Computed values

reaction (EtCp)* → cyclo[C(CHCH3)CHCHCHCH]* + H* on Al-terminated RuAl(100) by RPBE//rev-vdW-DF2 (remark: not checked against measurements) → energy change of the surface reaction, each species adsorbed on its own -0.14 eV
P21/c monoclinic phase of Hf0.5Zr0.5O2 with Ca dopants at 3.12% of cation sites and charge-neutralizing O vacancies at 1.56% of sites, lattice-matched to the polar phase's (111) plane under -1% biaxial strain, own minimum-energy orientation, cation disorder from a single Zr16Hf15CaO63 SQS by r²SCAN+rVV10 (remark: not checked against measurements; the monoclinic phase is strongly distorted) → mean static dielectric constant at fixed strain 24.5, clamped static ε⊥, with the long axis at approx. 55° and the twofold axis at approx. 55° to the film normal and the normal within its acute angle 22.4, ⟨ε∞⟩ 4.67, smallest principal static relative permittivity, strain-clamped 16.5, intermediate principal static dielectric constant at constant strain 22.7, highest principal component of the static clamped-strain permittivity 34.3
manganese–molybdenum neutral-atom pair in isolation, lowest electronic state found, relative to the separated-atom limit by scalar-relativistic LDA (remark: not checked against measurements) → potential energy of interaction with the atoms 2 Å apart -2.723 eV, potential energy of interaction with the atoms 2.2 Å apart -2.344 eV
cubic diamond (C), Nb_C by r2SCAN (remark: the spin is unsure) → no. of unpaired electrons for defect charge +1 0.0, no. of unpaired electrons for defect charge 0 1, no. of unpaired electrons for defect charge -1 2, Nb local moment for q = 0 (PAW sphere) 0.71 μB, Nb local moment for q = -1 (PAW sphere) 1.33 μB
Sb on P's site in free-standing monolayer phosphorene by r²SCAN+rVV10 (remark: not checked against measurements) → formation energy when neutral (from solid Sb and black P) 0.43 eV, formation energy when neutral (with P from the monolayer itself and the rest from the elements) 0.53 eV
OH/H-terminated Ge(100)-(2×1) (one of each per dimer, all OH on the same side of the dimer row), band of the Ge-H stretch of GeH bonded to three Ge (3 modes per cell) at the reacting site after the step O-H* + HfCl4 → O-HfCl3* + HCl, 1.3 nm² per periodic cell by PBEsol (remark: the product may have lower forms) → average length of the stretching bonds 1.543 Å
Ir3Si (I4/mcm, No. 140) by optB88-vdW//rev-vdW-DF2 → ΔHf -0.31 eV per atom [measured: formation enthalpy -36.7 kcal/mol (298 K)]
gas-phase dissociation Mn(MeCp)(CO)3 → Mn(MeCp)(CO)2 + CO by ωB97M-V//ωB97X-D3(BJ) (remark: not checked against measurements; the double hybrid and the other functionals disagree; a ground state's spin is unsure) → BDE(0 K) 1.83 eV
AlH2(EtCp) adsorbed on Al/Ni-terminated NiAl(110) by detailed balance with unit sticking on rev-vdW-DF2 (remark: this method missed its lab check on binding energies; some starts fell apart, so it may be short-lived) → log10(kd/s⁻¹) for desorption at 200 °C -6.0, log10(kd/s⁻¹) for desorption at 300 °C -1.9, log10(kd/s⁻¹) for desorption at 400 °C 0.9
atomic silicon adsorbed on Al-terminated Al3Ta(110) by r²SCAN+rVV10//rev-vdW-DF2 (remark: the same calculation in rev-vdW-DF2 missed its lab check) → ΔEf [SiH4(g)/H2(g) reference] 0.48 eV
MeCHO adsorbed on TiN(111), with a full layer of NH in the places of the next N, associative (non-dissociative) adsorption at 1.08 nm⁻² by r²SCAN+rVV10 (remark: an idealized termination) → net charge of the adsorbed species by Bader partitioning -0.02 e, work function change upon adsorption 0.08 eV
otherwise H-terminated Si(110), reaction SiH3* → SiH* + H2(g) (elimination from an adsorbed fragment; the group's H leaves with one of its own H atoms) at two bonded surface atoms (Ge-SiH3 and Ge-H), in-plane supercell area 1.25 nm² by r²SCAN+rVV10 (remark: not checked against measurements) → ΔE to the non-interacting products (reaction energy) 2.10 eV, energy change of reaction up to the adsorbed products 2.03 eV, ΔE_des of the gaseous product 0.07 eV
clean InP (110) facet, reaction Zn (adatom) + In (top layer) → Zn (top layer) + In (adatom) (an adatom's exchange into the top layer), in-plane supercell area 1.47 nm² by transition-state theory on ωB97M-V//r²SCAN+rVV10 (remark: not checked against measurements) → log10 of k in 1/s for the activated step at a temperature of 400 °C 3.1, log10 of k in 1/s for the activated step at a temperature of 550 °C 4.9, log10 of k in 1/s for the activated step at a temperature of 700 °C 6.1
one Sr atom on freestanding single-layer h-BN with an isolated N monovacancy, saddle-point geometry for through-sheet diffusion by r²SCAN+rVV10 → height relative to the layer mid-plane (negative below) -0.59 Å, Bader charge on the Sr atom 1.52 e, m_Hirshfeld(Sr) 0.13 μB, total magnetisation 1 μB, shortest Sr-N distance 2.32 Å, shortest Sr-B distance 2.46 Å
Ru (0001), bare, reaction Hf(MeCp)2Me(OMe) → C14H19HfO* + H* (by C-H scission; Hf(MeCp)2Me(OMe) = methoxo(methyl)bis(methylcyclopentadienyl)hafnium) at a full inhibitor layer of acetic acid (bound by AcOH → C2H3O2* + ½ H2; 7.6 per nm²), less one molecule per cell,, 1.57 nm² supercell, gas pressure 10 Pa by transition-state theory on optB88-vdW//r²SCAN+rVV10 (remark: not checked against measurements; a product has no bond to the surface, and might desorb; assumes that the H is carried off; with estimated vibrations) → log10 of the net turnover frequency in s⁻¹ at 150 °C, neglecting competing reactions -17.4, log10 of the net turnover frequency in s⁻¹ at 250 °C, neglecting competing reactions -14.9, log10 of the net turnover frequency in s⁻¹ at 350 °C, neglecting competing reactions -13.2
aqueous cleavage of the Si-H bond of Si(SiH3)3-H (a cluster model of silicon) by OH⁻ with N(CH3)4⁺, explicit solvation by 3 extra waters, 1 molar etchant in preassociated form, associative channel by LC-ωPBE-D3(BJ)/SMD//B3LYP-D4 (remark: this method missed its lab check) → ΔG of the reactant complex vs. separated reactants (25 °C) 24.0 kJ/mol, Gibbs free energy of the first transition state (Si-O bond formation) relative to the separated reactants at 25 °C 55.2 kJ/mol, G(first intermediate, adduct) − G(separated reactants) at 25 °C 39.7 kJ/mol, Gibbs free energy of the second intermediate (bond cleaved, new group on the central atom) relative to the separated reactants at 25 °C 78.1 kJ/mol, ΔG(separated reactants → TS3) at 25 °C with 2 H transfers in TS3 80.4 kJ/mol, relative free energy of the product complex (PC) at 25 °C, with the sum of the isolated reactants set to zero -53.0 kJ/mol
cubic Sc2O3 (Ia-3, No. 206), H_i, C1-symmetric defect with net charge +1 by RPBE at r²SCAN's lattice → bond length r(H–O) in the defect centre 1.008 Å, H···O distance from the defect H atom to the nearest acceptor it points toward 1.661 Å
the reaction Al(C2H5)3* + ScCp2Cl* → Al(C2H5)3Cl* + ScCp2* on Al/Sc-terminated Al3Sc(111) by rev-vdW-DF2 (remark: this method puts whole depositions too far uphill) → energy change of the surface reaction, each species adsorbed on its own 0.46 eV
wurtzite AlN doped with 16.7% Gd on the cation sites, (0001) thin film under +1% biaxial strain, one quasirandom Al40Gd8N48 supercell by r²SCAN+rVV10 → volume per cation 23.31 Å3, c/a ratio 1.554, average internal structural parameter u 0.3887, mean biaxial stress (tension positive) 3.5 GPa
polar orthorhombic (Pca21) HfO2 with Mg on 3.12% of the cation sites and compensating vacancies on 1.56% of the O sites, Hf31MgO63 SQS (one configuration), (111) film, in-plane strain 0% biaxial, single domain, long axis labelled 1, polarization axis labelled 3 with its sense taken from the fluorite parent by LDA (remark: not checked against measurements) → elastic stiffness constant C11 408 GPa, elastic stiffness constant C22 404 GPa, elastic stiffness constant C33 399 GPa, elastic stiffness constant C23 137 GPa, elastic stiffness constant C13 130 GPa, elastic stiffness constant C12 162 GPa
the reaction CH3C(CH3)NCCHN* → CH3C(CH2)NCCHN* + H* on Co/Si-terminated CoSi(100) by harmonic transition-state theory on optB88-vdW//rev-vdW-DF2 (remark: the same calculation in rev-vdW-DF2 missed its lab check on barriers) → log10 kf(200 °C) in s⁻¹ 6.8, log10 kf(300 °C) in s⁻¹ 7.8, log10 kf(400 °C) in s⁻¹ 8.5, 300 °C reverse rate constant per site at unit coverages, log10(k/s⁻¹) 8.4
dissociative ionization of gaseous SrF2 into SrF + F⁺ + 2 e⁻ by electron impact by PBE0-D3(BJ)//ωB97X-D3(BJ) (remark: not checked against measurements) → 0 K thermochemical threshold energy 23.15 eV
ZrHg3 (Pm-3m), r2SCAN structure by PBEsol (remark: the lattice has imaginary phonons at 295 K in one or more functionals) → ρλ at constant λ 11.4 ×10⁻¹⁶ Ω m²
polar orthorhombic (Pca21) ZrO2 with Fe on 18.8% of the cation sites and compensating vacancies on 4.69% of the O sites, stress-free, one quasi-random Zr26Fe6O61 cell, uniform polarization reversal with oxygen crossing the cation planes, through Pbcm by r²SCAN+rVV10 (remark: not checked against measurements) → energy barrier to polarisation reversal, ΔEb 114.9 meV per formula unit, energy of the switched state referenced to the as-built state, dopants staying on the same sites 25.3 meV per formula unit, switched charge density along c divided by two (Ps) 73.2 μC/cm²
single O2 molecule in an interstitial position in amorphous 2:1 Ga-Zn oxide, site bordering a void, molecular O2 with S = 1 for q = 0, O–Zn bond length 2.34 Å, other O without metal bonds by r2SCAN (remark: a learned potential made the glass; not checked against measurements, and a related check on crystals missed; one site in one model; includes a lasting rearrangement of the glass) → correlation energy U including structural relaxation 0.35 eV
OH-terminated amorphous SiO2 (4.1 OH nm⁻²), reaction OH* + PhPO3H2 → C6H6O3P* + H2O (PhPO3H2 = phenylphosphonic acid), in-plane cell area 1.45 nm² by r²SCAN+rVV10 (remark: this method missed its lab check on barriers; one patch of a glass that a learned potential made; the slab has a lower form) → energy barrier with respect to the adsorbed state 0.82 eV, ETS relative to the separated reactants -0.86 eV
a-Si3N4 surface bearing 4.3 NH2 groups and 4.3 NH groups per nm², tetrakis(dimethylamido)hafnium adsorbed on a full inhibitor layer of butylamine (bound by BuNH2 → C4H11N*; 1.7 per nm²), less one molecule per cell,, 1.16 nm² supercell, gas pressure 10 Pa by transition-state theory on r²SCAN+rVV10 (remark: not checked against measurements; one patch of a glass that a learned potential made; the slab has a lower form; with estimated vibrations) → lg θeq for molecular adsorption at 250 °C, with no reactions considered -5.4
W(110) with a terrace Cl coverage of 3.5 nm⁻², etch step *WCl4 + *Cl → WCl5(g) (the W is an adatom, and takes Cl from the terrace), 1.13 nm² slab cell by r²SCAN+rVV10 (remark: not checked against measurements) → ΔE to the adsorbed final state, prior to desorption 0.86 eV, E_rxn to the adsorbed product (lowest-energy configuration found) 0.81 eV
Si in place of one Rh atom 0.5 Å below the Si-terminated MnP-type RhSi(011) surface, b < a < c setting, Si relaxes off-site by r²SCAN+rVV10 on rescaled rev-vdW-DF2 geometries (remark: the same calculation in rev-vdW-DF2 missed its lab check on pure metals; reference state: a whole plane shifted sideways, so it may depend on the slab's size) → solute segregation energy (zero at the corresponding site 3.3 Å deep, negative where this site is more stable) -0.57 eV
OH-terminated amorphous Al2O3 (7.2 OH nm⁻²), reaction O-H* + Hf(NMe2)4 → O-Hf(NMe2)3* + HNMe2 (Hf(NMe2)4 = tetrakis(dimethylamido)hafnium) at a full inhibitor layer of acetylacetone (enol) (bound by Hacac + OH* → C5H7O2* + H2O; 3.6 per nm²), less one molecule per cell,, in-plane cell area 1.11 nm² by r²SCAN+rVV10 (remark: an unconfirmed saddle; one patch of a glass that a learned potential made; the slab has a lower form) → Bader charge on the reacting O atom in the transition state -1.47 e, Bader charge on the reacting H atom in the transition state 0.53 e, Bader charge on the reacting Hf atom in the transition state 2.50 e, Bader charge on the reacting N atom in the transition state -1.29 e
5-layer stack of WS2 in AbA BcB CaC AcA CaC stacking, stacking listed bottom to top, anions in uppercase by rev-vdW-DF2 with spin-orbit coupling (remark: not checked against measurements) → E_VBM(Γ) − E_vac (top side) -5.377 eV, fraction of the VBM state localized on layer 1 from the bottom 3 %, fraction of the VBM state localized on layer 2 from the bottom 19 %, fraction of the VBM state localized on layer 3 from the bottom 40 %, fraction of the VBM state localized on layer 4 from the bottom 32 %, fraction of the VBM state localized on layer 5 from the bottom 7 %
asymmetric 21.8° grain boundary (1 -5 3)/(1 -17 5) (Σ21) in fcc Ir by PBEsol + Landauer transport (remark: the same calculation in r2SCAN missed its lab check) → area-normalized resistance 0.478 fΩ m², average probability that an electron coming from the (1 -5 3) grain is reflected 49.3 %, average probability that an electron coming from the (1 -17 5) grain is reflected 49.6 %, Landauer G/A 1.035 ×10¹⁵ S/m²